When Mg1 O10 P2 V2 in C2/m is calculated with r2SCAN+U, the elastic constant (C11) is 210 GPa, the elastic constant (C12) is 97.0 GPa, the elastic constant (C13) is 29.3 GPa, the elastic constant (C22) is 222 GPa, the elastic constant (C23) is 35.9 GPa and the elastic constant (C33) is 61.5 GPa.
When Ti3Mn2Au in P4/mmm is calculated with r2SCAN, the elastic constant (C11) is 130 GPa, the elastic constant (C12) is 50.4 GPa, the elastic constant (C13) is 74.3 GPa, the elastic constant (C33) is 127 GPa, the elastic constant (C44) is 66.3 GPa and the elastic constant (C66) is 48.3 GPa.
We ran r2SCAN+rVV10 on Hg1 O4 U1 in Cmmm and found that its elastic constant (C11) is 277 GPa, its elastic constant (C12) is 37.7 GPa, its elastic constant (C13) is 128 GPa, its elastic constant (C22) is 81.2 GPa, its elastic constant (C23) is 19.3 GPa and its elastic constant (C33) is 224 GPa.
When strontium stannate (SrSnO3) in P21/m is calculated with r2SCAN, the elastic constant (C44) is 38.4 GPa, the elastic constant (C55) is 27.8 GPa, the elastic constant (C66) is 59.3 GPa, the elastic constant (C15) is 27.4 GPa, the elastic constant (C25) is 8.6 GPa and the elastic constant (C35) is 30.2 GPa.